DFT results

Within hybrid DFT (HSE06), W substituting for Ge in cristobalite-like germanium diselenide in I-42d, No. 122 is found to have a shortest W–Se bond length, q = -2 of 2.39 angstrom and a W off-site displacement, q = -2 of 0.45 angstrom.

Within hybrid DFT (HSE06), interstitial W in γ-InSe in R3m is found to have a shortest W–Se bond length, q = +3 of 2.67 angstrom, a shortest W–Se bond length, q = 0 of 2.47 angstrom and a shortest W–In bond length, q = -1 of 2.73 angstrom.

Within r²SCAN+rVV10, interstitial W in wurtzite CdSe in P63mc is found to have a shortest W–Se bond length, q = +3 of 2.71 angstrom and a shortest W–Se bond length, q = +2 of 2.68 angstrom.

W substituting for Zn in ZnSe (zinc selenide) was studied in DFT (r2SCAN) (remark: this charge state isn't settled), where its shortest W–Se bond length, q = +1 equals 2.48 angstrom, its W off-site displacement, q = +1 equals 0.10 angstrom, its shortest W–Se bond length, q = 0 equals 2.46 angstrom and its W off-site displacement, q = 0 equals 0.02 angstrom.

Within DD-RSH-CAM, interstitial W in GeAsSe in Pnna (remark: this charge state isn't settled) is found to have a shortest W–Se bond length, q = +4 of 2.42 angstrom, a shortest W–As bond length, q = +2 of 2.36 angstrom, a shortest W–As bond length, q = +1 of 2.38 angstrom, a shortest W–Ge bond length, q = 0 of 2.47 angstrom, a shortest W–Se bond length, q = -1 of 2.24 angstrom and a shortest W–Se bond length, q = -2 of 2.26 angstrom.